Q: What does PBE give for rhombohedral TiTaCV in R3m?
A: The density is 8.739 g/cm³, the mean distance to the nearest neighbour is 2.316 Å, the lattice constant a is 3.008 Å, the lattice constant c is 21.23 Å and the mean distance from the V site to its 12 nearest neighbours is 2.935 Å.

Q: What does PBEsol give for trigonal B₂NP in P3m1?
A: The density is 3.183 g/cm³, the mean distance to the nearest neighbour is 1.689 Å, the lattice constant a is 2.876 Å, the lattice constant c is 4.852 Å and the mean distance from the B site to its first shell of neighbours is 1.695 Å.

Task: estimate the PBE result for trigonal Zn₃SnO₄ in P3m1.
Answer: density 5.663 g/cm³, mean distance to the nearest neighbour 2.036 Å, lattice constant a 3.334 Å, lattice constant c 11.54 Å and mean distance from the Sn site to its 4 nearest neighbours 2.353 Å

Q: What does PBEsol give for rhombohedral CdMgSe₂ in R3m?
A: The density is 4.502 g/cm³, the mean distance to the nearest neighbour is 2.588 Å, the lattice constant a is 4.259 Å, the lattice constant c is 20.76 Å and the mean distance from the Mg site to its 4 nearest neighbours is 2.578 Å.

Task: estimate the PBEsol result for orthorhombic TiVHf₂N₄ in Cmmm.
Answer: density 10.20 g/cm³, mean distance to the nearest neighbour 2.177 Å, lattice constant a 6.171 Å, lattice constant b 8.719 Å, lattice constant c 3.097 Å and mean distance from the V site to its 6 nearest neighbours 2.192 Å

Measurements on In (A6, I4/mmm) find a density of 7.31 g/cm³ (298 K).
Task: estimate the PBE result for In in Fm-3m.
Answer: density 6.925 g/cm³, mean distance to the nearest neighbour 3.389 Å, lattice constant a 4.793 Å and mean distance from the In site to its 12 nearest neighbours 3.389 Å

Task: estimate the PBEsol result for orthorhombic PbGeSi₄ in Imm2.
Answer: density 4.683 g/cm³, mean distance to the nearest neighbour 2.433 Å, lattice constant a 4.021 Å, lattice constant b 4.026 Å, lattice constant c 17.18 Å and mean distance from the Pb site to its 4 nearest neighbours 2.605 Å

Q: What does PBEsol give for cubic Hf₂CN in Fd-3m?
A: The density is 13.49 g/cm³, the mean distance to the nearest neighbour is 2.272 Å and the lattice constant a is 9.104 Å.

Task: estimate the PBEsol result for rhombohedral InBNAs in R3m.
Answer: density 6.031 g/cm³, mean distance to the nearest neighbour 1.833 Å, lattice constant a 3.451 Å, lattice constant c 17.18 Å and mean distance from the B site to its first shell of neighbours 1.516 Å

Task: estimate the PBE+D3(BJ) result for rhombohedral Bi₂Ga₂Te₃ in R-3m.
Answer: density 7.958 g/cm³, mean distance to the nearest neighbour 2.907 Å, lattice constant a 4.129 Å, lattice constant c 39.86 Å and mean distance from the Ga site to its 6 nearest neighbours 2.881 Å

Task: estimate the PBEsol result for hexagonal Li₂NaTe₃ in P-62m.
Answer: density 4.274 g/cm³, mean distance to the nearest neighbour 2.973 Å, lattice constant a 7.873 Å, lattice constant c 6.074 Å and mean distance from the Te site to its first shell of neighbours 2.924 Å

Experiment gives TaC (Fm-3m) a density of 14.5 g/cm³ (NaCl type, X-ray density) and a = 4.456 Å.
Task: estimate the LDA result for rock-salt TaC.
Answer: density 14.79 g/cm³, mean distance to the nearest neighbour 2.212 Å, lattice constant a 4.425 Å and mean distance from the Ta site to its 6 nearest neighbours 2.212 Å

Task: estimate the PBEsol result for orthorhombic TiC₂O₆ in C222.
Answer: density 2.725 g/cm³, mean distance to the nearest neighbour 1.421 Å, lattice constant a 4.242 Å, lattice constant b 8.980 Å, lattice constant c 5.371 Å and mean distance from the C site to its 4 nearest neighbours 1.389 Å

Q: What does PBEsol give for orthorhombic Nb₂S₅ in Pmmn?
A: The density is 3.048 g/cm³, the mean distance to the nearest neighbour is 2.254 Å, the lattice constant a is 4.565 Å, the lattice constant b is 14.50 Å, the lattice constant c is 5.699 Å and the mean distance from the S site to its first shell of neighbours is 2.381 Å.

Q: What does PBE give for monoclinic Ir₃TiSi₃Ge in Pm?
A: The density is 10.60 g/cm³, the mean distance to the nearest neighbour is 2.441 Å, the lattice constant a is 5.526 Å, the lattice constant b is 3.556 Å, the lattice constant c is 6.228 Å and the β of the conventional cell is 90.36 °.

Q: What does PBEsol give for orthorhombic GaIn₂N₃ in Imm2?
A: The density is 6.743 g/cm³, the mean distance to the nearest neighbour is 2.019 Å, the lattice constant a is 3.395 Å, the lattice constant b is 10.24 Å, the lattice constant c is 4.838 Å and the mean distance from the N site to its 4 nearest neighbours is 2.091 Å.

Experiment gives unstrained CdSe (zinc blende, F-43m) a density of 5.66 g/cm³.
Task: estimate the PBE result for zinc-blende CdSe in F-43m (+3% uniaxial strain along [001]).
Answer: density 5.301 g/cm³, mean distance to the nearest neighbour 2.691 Å, shortest distance from Cd to its first shell of neighbours 2.691 Å, longest distance from Cd to its first shell of neighbours 2.691 Å and mean transverse strain -1.211 %

Task: estimate the r2SCAN result for tetragonal Y₂NiO₄ in I4/mmm.
Answer: density 5.964 g/cm³, mean distance to the nearest neighbour 2.032 Å, lattice constant a 3.773 Å, lattice constant c 11.76 Å and mean distance from the Ni site to its 6 nearest neighbours 1.969 Å

As measured, TiSi2 (orthorhombic, Fddd) has a density of 3.9 g/cm³.
Task: estimate the PBEsol result for TiSi2 in Fm-3m.
Answer: density 3.406 g/cm³, mean distance to the nearest neighbour 2.544 Å, lattice constant a 5.876 Å and mean distance from the Ti site to its 8 nearest neighbours 2.544 Å

Task: estimate the PBE result for orthorhombic VNb in Cmmm.
Answer: density 7.514 g/cm³, mean distance to the nearest neighbour 2.671 Å, lattice constant a 3.210 Å, lattice constant b 4.639 Å, lattice constant c 4.270 Å and mean distance from the Nb site to its 8 nearest neighbours 2.746 Å

Q: What does PBE give for NiFeO3 in R32?
A: The density is 5.772 g/cm³, the mean distance to the nearest neighbour is 1.923 Å, the lattice constant a is 4.916 Å and the mean distance from the Ni site to its 6 nearest neighbours is 2.011 Å.

When CaF2 (cubic, Fm-3m) is measured, the density is 3.18 g/cm³ (293 K).
Task: estimate the PBE result for CaF2 in P42/mnm.
Answer: density 2.639 g/cm³, mean distance to the nearest neighbour 2.274 Å, lattice constant a 5.236 Å, lattice constant c 3.584 Å and mean distance from the Ca site to its 6 nearest neighbours 2.286 Å

Experimentally, PbCs2Cl6 (Fm-3m) has a = 10.42 Å (K2PtCl6 type).
Task: estimate the PBE result for vacancy-ordered double perovskite PbCs₂Cl₆.
Answer: density 3.587 g/cm³, mean distance to the nearest neighbour 2.853 Å, lattice constant a 10.83 Å and mean distance from the Pb site to its 6 nearest neighbours 2.574 Å

Q: What does PBEsol give for orthorhombic GaAlNAs in Pmm2?
A: The density is 4.806 g/cm³, the mean distance to the nearest neighbour is 2.091 Å, the lattice constant a is 3.488 Å, the lattice constant b is 3.630 Å, the lattice constant c is 5.067 Å and the mean distance from the N site to its 4 nearest neighbours is 2.018 Å.